First-principles data

According to DFT-PBEsol, CrWMo2Pt8 (I4/mmm, no. 139) has a near-Fermi-level density of states (DOS, window half-width ≈ 0.4 eV) of 0.748 states/eV per atom, a spin polarisation of the electronic states near the Fermi level of 3.15 %, an arithmetic mean of the Voigt and Reuss shear moduli of 126.7 GPa, a modulus of elasticity (Hill average) of 330.5 GPa, a highest phonon frequency at q = 0 for the cell used in the calculation of 263.1 cm⁻¹ and a highest spin magnetic moment among all atomic sites of 1.065 Bohr magnetons. According to r2SCAN+rVV10, Sc4Mn5RuSn2 (C2/m, no. 12) has a near-Fermi-level density of states (DOS, window half-width ≈ 0.4 eV) of 0.723 states/eV per atom, a spin polarisation of the electronic states near the Fermi level of -42.21 % and a highest spin magnetic moment among all atomic sites of 3.823 Bohr magnetons. According to DFT-PBEsol, Mo2RuAl9 (P312, no. 149) has a near-Fermi-level density of states (DOS, window half-width ≈ 0.4 eV) of 0.398 states/eV per atom, an arithmetic mean of the Voigt and Reuss shear moduli of 81.78 GPa, a modulus of elasticity (Hill average) of 206.0 GPa, an elastic stiffness coefficient c11 of 237.1 GPa, an elastic stiffness coefficient c12 of 96.24 GPa and an elastic stiffness coefficient c13 of 89.81 GPa. At the TM level, La3Y3Zn3AlSn2 (Imm2, no. 44) (lattice fixed to that of La3Y3Zn3AlGa2) shows a near-Fermi-level density of states (DOS, window half-width ≈ 0.4 eV) of 0.596 states/eV per atom. At the DFT-r2SCAN level, La2MnCo3Ge4 (C222) shows a near-Fermi-level density of states (DOS, window half-width ≈ 0.4 eV) of 0.713 states/eV per atom, a spin polarisation of the electronic states near the Fermi level of -18.61 %, a highest phonon frequency at q = 0 for the cell used in the calculation of 268.9 cm⁻¹ and a highest spin magnetic moment among all atomic sites of 3.757 Bohr magnetons. At the DFT-PBEsol level, AlGa2PSb2 (Cm, no. 8) shows a near-Fermi-level density of states (DOS, window half-width ≈ 0.4 eV) of 0.064 states/eV per atom and a highest phonon frequency at q = 0 for the cell used in the calculation of 343.5 cm⁻¹. At the DFT-r2SCAN level, Y4Pb7Ge (Cm, no. 8) (remark: doubtful) shows a near-Fermi-level density of states (DOS, window half-width ≈ 0.4 eV) of 0.517 states/eV per atom. At the DFT-HSE06 level, Fe6BSi2 (P-62m) shows a near-Fermi-level density of states (DOS, window half-width ≈ 0.4 eV) of 0.293 states/eV per atom, a spin polarisation of the electronic states near the Fermi level of -36.20 % and a highest spin magnetic moment among all atomic sites of 2.735 Bohr magnetons. At the r2SCAN+D3(BJ)-ATM+SOC level, Pt2Cu3Ag3 (Fmmm, no. 69) shows a near-Fermi-level density of states (DOS, window half-width ≈ 0.4 eV) of 0.356 states/eV per atom. At the DFT-HSE06 level, Zr4Ta4Ag3Au (I4mm, no. 107) shows a near-Fermi-level density of states (DOS, window half-width ≈ 0.4 eV) of 0.695 states/eV per atom and an E_mix (ref. ZrTaAg and ZrTaAu, both P4/nmm) of -3.400 meV/atom. At the DFT-PBEsol level, GaAl3N3As (Pm, no. 6) shows a near-Fermi-level density of states (DOS, window half-width ≈ 0.4 eV) of 0.071 states/eV per atom. At the HSE06+D3(BJ) level, Re4S5Se3 (P3m1, no. 156) (lattice fixed to that of W4S5Se3) shows a near-Fermi-level density of states (DOS, window half-width ≈ 0.4 eV) of 0.479 states/eV per atom, a spin polarisation of the electronic states near the Fermi level of 38.39 % and a highest spin magnetic moment among all atomic sites of 0.804 Bohr magnetons. According to PBEsol+SOC, Fe3CoNi (Cmcm, no. 63) has a near-Fermi-level density of states (DOS, window half-width ≈ 0.4 eV) of 1.138 states/eV per atom, a highest spin magnetic moment among all atomic sites of 2.521 Bohr magnetons and a magnitude of the largest atomic orbital magnetic moment of 0.058 Bohr magnetons. According to DFT-r2SCAN, HfTiZr6Pd4 (I4mm) has a near-Fermi-level density of states (DOS, window half-width ≈ 0.4 eV) of 0.692 states/eV per atom, a highest phonon frequency at q = 0 for the cell used in the calculation of 238.8 cm⁻¹ and an E_mix (ref. HfZr3Pd2 and TiZr3Pd2, both P4mm) of 3.940 meV/atom. According to DFT (LDA), Fe8Co2GaSn (I4/mmm) has a near-Fermi-level density of states (DOS, window half-width ≈ 0.4 eV) of 1.094 states/eV per atom, a spin polarisation of the electronic states near the Fermi level of -30.01 % and a highest spin magnetic moment among all atomic sites of 2.569 Bohr magnetons. At the DFT-HSE06 level, Hg7S5SeTe (R3m, no. 160) (remark: doubtful) shows a near-Fermi-level density of states (DOS, window half-width ≈ 0.4 eV) of 0.262 states/eV per atom. According to r2SCAN+SOC, La3GeS2 (Immm, no. 71) has a near-Fermi-level density of states (DOS, window half-width ≈ 0.4 eV) of 0.342 states/eV per atom. According to DFT (LDA), CaYPt2 (C2, no. 5) has a near-Fermi-level density of states (DOS, window half-width ≈ 0.4 eV) of 0.454 states/eV per atom. At the DFT-HSE06 level, W3TaGeSi7 (P4mm, no. 99) shows a near-Fermi-level density of states (DOS, window half-width ≈ 0.4 eV) of 0.144 states/eV per atom. At the DFT-r2SCAN level, ZnZrRh (P4/nmm) shows a near-Fermi-level density of states (DOS, window half-width ≈ 0.4 eV) of 0.584 states/eV per atom and a highest phonon frequency at q = 0 for the cell used in the calculation of 234.5 cm⁻¹. According to LAK, Al2SnGeSe3S (Cm, no. 8) (remark: doubtful: it relaxed to a cell whose proportions differ from the given one's by over 8%) has a near-Fermi-level density of states (DOS, window half-width ≈ 0.4 eV) of 0.231 states/eV per atom. At the DFT (LDA) level, MnCdZnO3 (P-3m1, no. 164) (remark: not the ground state) shows a near-Fermi-level density of states (DOS, window half-width ≈ 0.4 eV) of 0.267 states/eV per atom, a spin polarisation of the electronic states near the Fermi level of 92.17 % and a highest spin magnetic moment among all atomic sites of 4.334 Bohr magnetons. According to rSCAN, alpha-Sn has a near-Fermi-level density of states (DOS, window half-width ≈ 0.4 eV) of 0.061 states/eV per atom. At the DFT-HSE06 level, Ba2Zr2AsP (Imma) shows a near-Fermi-level density of states (DOS, window half-width ≈ 0.4 eV) of 0.583 states/eV per atom.